DFT results

At the hybrid DFT (HSE06) level, tetragonal BiOBr (P4/nmm, no. 129) shows a theoretical least direct gap of 3.42 eV. In experiments on BiOBr (P4/nmm), the smallest direct gap is 3.0 eV (293 K, optical absorption). At the hybrid DFT (HSE06) level, Hg₂OBr (C2/c, no. 15) shows a theoretical least direct gap of 2.68 eV. According to hybrid DFT (HSE06), ZnBe2S3 (P-4m2) has a theoretical least direct gap of 3.79 eV and a density of 3.09 g/cm³. At the hybrid DFT (HSE06) level, TlReO₄ (I4₁/amd, no. 141) shows a theoretical least direct gap of 4.31 eV. At the hybrid DFT (HSE06) level, W2CCl2 (R-3m) shows a theoretical least direct gap of 1.12 eV. At the hybrid DFT (HSE06) level, RbTlI₂ (I4₁/amd, no. 141) shows a theoretical least direct gap of 3.75 eV. At the hybrid DFT (HSE06) level, Mg₂ZnAs₂ (P3m1, no. 156) shows a theoretical least direct gap of 1.32 eV, a density of 4.34 g/cm³ and an energy above competing phases of 6 meV/atom. At the HSEsol level, ZnBe₂Pt₂S₅ (Imm2, no. 44) shows a theoretical least direct gap of 2.62 eV and an energy above competing phases of 50 meV/atom.